When ordered Ba3Hf1.5Zr0.5O7 (Amm2, orthorhombic) is calculated with HSE06 (remark: doubtful: it includes the strain energy of another functional's geometry), the E_mix (ref. Ba3Hf2O7 and Ba3Zr2O7, both I4/mmm) is 0.139 meV atom⁻¹.